Q: What does PET-OMat-S (machine-learned potential) give for TiAl₂ (Pmmn)?
A: The formation energy is -0.21 eV/atom.